Simulation summary

formula & system & method & remark & result \\
\hline
O absorbed interstitially just beneath the Ti$_5$Si$_3$(0001) surface with Si/Ti termination & O coverage 4.2 atoms/nm² (2 per cell), most weakly bound atom at its most stable subsurface site within 2.15 Å of the surface, the rest staying adsorbed & rev-vdW-DF2 & - & vertical position of O above the clean surface's outermost atoms -1.52 Å; O–Ti NN distance 2.12 Å; distance from the O atom to its nearest O neighbor 2.44 Å; minimum separation between this O and the remaining O adatoms 2.44 Å; QTAIM charge of O -1.35 e \\
subsurface O_i in PtSi(011) (Si termination) & axes b < a < c, weakest-bound atom of a 5.1 O atoms/nm² adlayer (4 per cell), rest left on the surface, most stable site within 2.37 Å below the surface & rev-vdW-DF2 & the layer reconstructs the surface, and other reconstructions may be lower; a whole plane shifted sideways, so it may depend on the slab's size; metastable, as a structure with a displaced host atom lies over 1 eV lower & vertical position of O above the clean surface's outermost atoms -2.48 Å; O–Si NN distance 1.71 Å; minimum separation between this O and the remaining O adatoms 4.43 Å; QTAIM charge of O -1.53 e \\
the transition state for diffusion of O into the Ni/Si-terminated NiSi(010) surface & axes b < a < c, 1.7 O atoms/nm², between its most stable site up to 2.15 Å deep and that 2.15 to 4.3 Å deep & rev-vdW-DF2 & the saddle leads to a state with a displaced host atom & vertical position of O above the clean surface's outermost atoms -3.00 Å; O–Si NN distance 1.72 Å; O–Ni NN distance 2.04 Å; QTAIM charge of O -1.54 e \\